Simulation summary

According to DFT-r2SCAN, CePdSn (P-62m) has a shear modulus of 42.3 GPa, a Young's modulus (Y) of 110 GPa, a Poisson's coefficient ν of 0.29, a ρ<sub>calc</sub> of 8.66 g/cc, a K of 88.6 GPa and an A<sub>U</sub> of 0.12.
According to DFT-r2SCAN, ThCaK<sub>2</sub>O<sub>4</sub> (P2/m) has an effective mass of electrons of 0.73 m_e.